First-principles data

* LiO2Ti in Fd-3m, No. 227: r2SCAN meta-GGA volume 9.0 Å³/atom
* Cu3SSe3Ta in R3m, No. 160, (21-31) facet: r2SCAN meta-GGA (remark: may be polar) surface energy 0.64 J/m2
* MgMo2N4Zn in Pm, No. 6: r2SCAN meta-GGA shear modulus 156 GPa, Young's modulus 392 GPa
* HgLi4S3 in P-4m2, No. 115: HSEsol net moment 0.00 μB/atom
* RbKAgO(NO3) in Pca21, start: r²SCAN: derived from DFT (r2SCAN) band gap of the r2SCAN run from which G0W0 starts 1.00 eV
* FeLa2Te4 in P21/m, No. 11: r2SCAN meta-GGA density 6.74 g/cm³, energy above competing phases 40 meV/atom, cohesive energy 4.44 eV/atom, states at Fermi level 0.22 per eV per atom
* BaSn in Pm-3m, No. 221: r2SCAN meta-GGA theoretical band gap 0.00 eV
* GaCrGeS5 in Pmn21: r2SCAN+rVV10 largest atomic moment 2.76 μB, magnetisation 0.00 T, lead of parallel spins over the best other order -5 meV per magnetic atom
* tetragonal cobalt(II) selenide: r2SCAN+rVV10 energy of formation -0.20 eV/atom; vs experiment: CoSe (P63/mmc): formation enthalpy -14.6 kcal/mol (298 K)
* AuZn in P213, No. 198, (201) facet: r2SCAN meta-GGA surface energy 0.96 J/m2
* CrTe (chromium monotelluride) in P42/mmc, No. 131, (110) facet: r2SCAN meta-GGA surface energy 0.41 J/m2
* CuAlSn2 in Cmmm: r2SCAN meta-GGA density 5.71 g/cm³, energy above competing phases 90 meV/atom, cohesive energy 3.53 eV/atom, states at Fermi level 0.20 per eV per atom